| formula | space group | method | remark | formation energy [eV atom⁻¹] |
|---|---|---|---|---|
| Pt4S3Se5 | #156 | HSE06+D3(BJ) | doubtful: it relaxed to a cell whose proportions differ from the given one's by over 8% | -0.49 |